{"compound": "fluorinated wurtzite ZnO(0001), with 5.6 bridging F per nm², after replacing 2.8 O per nm² by 2 F each", "system": "reaction O(surface) + F2(g) → 2 F(surface) + 1/2 O2(g), 1.08 nm² cell", "method": "rev-vdW-DF2//r2SCAN+rVV10", "remark": "not checked against measurements; a rebuilt layer, which a real surface needn't reach; the polar slab has an unscreened field", "avg. reaction energy, zero to current coverage [eV]": -4.49}
{"compound": "amorphous MoO3 with 4.1 OH/nm² (model of the native oxide on Mo)", "system": "reaction [C6H6N]* + MoCl5 → Cl* + [C6H6N]MoCl4 at a full inhibitor layer of aniline (bound by aniline + OH* → C6H6N* + H2O; 2.7 per nm²), 1.46 nm² supercell, gas pressure 10 Pa", "method": "transition-state theory on r2SCAN+rVV10", "remark": "not checked against measurements; a structure isn't fully relaxed; from a constrained structure, not a true saddle; one patch of a glass that a learned potential made; with estimated vibrations", "log10 of the site-normalized net reaction rate in s⁻¹ at 250 °C, with competing channels neglected": -4.4, "log10 of the site-normalized net reaction rate in s⁻¹ at 400 °C, with competing channels neglected": -3.5, "log10 of the site-normalized net reaction rate in s⁻¹ at 550 °C, with competing channels neglected": -2.9}
{"compound": "F* + NH3* → HF* + NH2* on Si-terminated TaSi2(10-12)", "method": "harmonic transition-state theory on optB88-vdW//rev-vdW-DF2", "remark": "the same calculation in rev-vdW-DF2 missed its lab check on barriers; the saddle is mainly another motion than the bond's breaking", "200 °C forward rate constant per site at unit coverages, log10(k/s⁻¹)": 0.2, "300 °C forward rate constant per site at unit coverages, log10(k/s⁻¹)": 2.4, "400 °C forward rate constant per site at unit coverages, log10(k/s⁻¹)": 3.9, "log₁₀(k_−1/s⁻¹), reverse step, per site with θ = 1 for each reacting adsorbate, T = 300 °C": 6.6}
{"compound": "Sc-doped polar orthorhombic HfO2 (Pca2₁) with Sc on 6.25% of cation sites and charge-compensating vacancies on 1.56% of O sites", "system": "ε_biax = 0%, (111) film, one Hf30Sc2O63 SQS, monodomain, axes: 1 long, 3 along P (P = 0 in fluorite)", "method": "LDA", "remark": "not checked against measurements", "elastic modulus C11 [GPa]": 415, "elastic modulus C22 [GPa]": 406, "elastic modulus C33 [GPa]": 404, "elastic modulus C23 [GPa]": 140, "elastic modulus C13 [GPa]": 134, "elastic modulus C12 [GPa]": 169}
{"compound": "theta-alumina", "system": "Al vacancy defect, charge +1, spin 1, on the Al site with 4 O at a mean 1.77 Å, about C1 symmetry, nucleus: O with 2 Al at 1.89 to 1.90 Å, with the most spin", "method": "HSE06", "remark": "the state is in doubt", "PAW-sphere p spin population of the atom [electrons]": 0.713}
{"compound": "Al(CH3)ClF adsorbed on an aluminum-terminated γ-TiAl(110) slab", "method": "RPBE//rev-vdW-DF2", "remark": "the same calculation in rev-vdW-DF2 missed its lab check", "adsorption energy E_ads (negative = bound) [eV]": -1.12, "formation energy w.r.t. Al(s) + CH4(g) + HCl(g) + HF(g) + H2(g) [eV]": -2.77}
{"compound": "gaseous P(CF3)", "system": "name: (trifluoromethyl)phosphorus", "method": "ωB97M-V//ωB97X-D3(BJ)", "P 3p weight in the excess-electron MO of the relaxed anion [%]": 91, "C 2p weight in the excess-electron MO of the relaxed anion [%]": 4, "excess-electron orbital RMS radius (optimised anion) [Å]": 1.6}
{"compound": "F⁻-assisted reaction GeH2(SiH3)-SiH3 + H2O (aq, Ge-Si cleavage, SiGe cluster model)", "system": "microsolvated by 3 additional H2O, c(etchant) = 1 mol/L, direct path without an adduct", "method": "ωB97M-V/C-PCM//B3LYP-D4", "remark": "this method missed its lab check; rough, as its top isn't a saddle; ωB97M-V's barriers for Ge and SiGe are far above those from measured etch rates", "Δ‡G at 25 °C (greatest increase from the reactants or any preceding local minimum) [kJ mol⁻¹]": 167.4, "log10 of the per-bond transition state theory rate in s⁻¹ at 25 °C in 1 M etchant": -16.5}
{"compound": "threefold-coordinated N with a dangling bond (bonded to three Ga) near Si3N4/GaN interfaces on polar GaN faces", "system": "1.0 Å deep in GaN, interface 2, N-face (000-1) GaN/Si3N4", "method": "HISS", "remark": "one site in one model; shallow levels aren't counted", "most stable defect charge state with the Fermi energy at the valence-band maximum of GaN [e]": 0.00, "stable defect charge state at EF = EC of GaN [e]": -1}
{"compound": "polar orthorhombic (Pca21) HfO2 with Gd on 6.25% of the cation sites and compensating vacancies on 1.56% of the O sites", "system": "stress-free, one quasi-random Hf30Gd2O63 cell, uniform polarization reversal with the polar and spacer layers swapping roles", "method": "LDA", "remark": "not checked against measurements", "reaction energy of polarization switching, E_final − E_initial, without dopant rearrangement [meV per formula unit]": 19.8, "spontaneous polarisation along c, taken as half the switched charge [μC cm⁻²]": 51.2}
{"compound": "*MoOI → *MoI + *O on Mo3Si(110) (Si-terminated)", "method": "harmonic transition-state theory on optB88-vdW//rev-vdW-DF2", "remark": "the same calculation in rev-vdW-DF2 missed its lab check on barriers", "log10 kf(200 °C) in s⁻¹": 2.9, "log10 kf(300 °C) in s⁻¹": 4.7, "log10 kf(400 °C) in s⁻¹": 6.0, "log₁₀(k_−1/s⁻¹), reverse step, per site with θ = 1 for each reacting adsorbate, T = 300 °C": 8.4}
{"compound": "Si(100)-(2×1), with one Cl on each dimer atom", "system": "reaction Ge2H6 → GeH2(GeH3)* + H* (opening one of the surface's Si-Si bonds), 1.18 nm² cell", "method": "r2SCAN+rVV10", "remark": "this method missed its lab check on barriers; a lower path may exist", "ΔE‡ (from the adsorbed state) [eV]": 2.14, "ETS − E(separated reactants) [eV]": 1.89}
{"compound": "anatase titanium dioxide", "space_group": "I4_1/amd, No. 141", "system": "complex of a C-on-O substitution and an O vacancy defect, at the global minimum of its migration energy profile", "method": "HSE06", "remark": "a rival form or path lies close; not checked against measurements", "lowest principal value of the force dipole tensor at defect charge q = 0 (positive when it dilates the crystal) [eV]": 6.5, "P2 (q = 0), elastic dipole tensor eigenvalue with P1 ≤ P2 ≤ P3 (positive for expansion) [eV]": 10.8, "highest principal component of the elastic dipole tensor, P_max (charge state 0, positive for expansion of the host) [eV]": 12.6}
{"compound": "intermediate (IM) on the aqueous-phase pathway for Sn–O bond breaking by NH3 in the Sn(OH)3-OSn(OH)3 cluster model of SnO2", "system": "3 further explicit waters, etchant at 1 mol/L, a path on which the metal first binds the new group; at this point: with the bond whole and a new group other than water on the metal", "method": "B3LYP-D4/C-PCM", "Sn–O(leaving group) distance [Å]": 2.167, "new-bond length d(Sn–N) [Å]": 2.237, "angle between the newly bound group and the leaving group at the reaction center [degrees]": 85}
{"compound": "gaseous HfCpMe⁻", "system": "doublet, anion of: (cyclopentadienyl)(methyl)hafnium", "method": "PBE0-D3(BJ)//ωB97X-D3(BJ)", "relative electronic energy of the quartet state (doublet = 0) [eV]": 0.27}
{"compound": "cleavage of the WBr–Br bond in gas-phase WBr2", "method": "r2SCAN-D4//ωB97X-D3(BJ)", "remark": "not checked against measurements", "0 K bond dissociation energy [eV]": 3.95}